First-principles data

compound, space group, functional, result
Li2GaVO4, P-1, r2SCAN+U shifted to the HSE06 gap, "refractive index n for 589 nm light polarised nearly normal to the b–c plane 1.86; n(589 nm) at 26° from the b axis 1.98; refractive index (589 nm, 15° from c) 2.11"
Ag2MgGeS4, "I-4, No. 82", r2SCAN shifted to the HSE06 gap, "refractive index at 589 nm (E ⊥ c) 2.52; n (E ∥ c, λ = 589 nm) 2.48"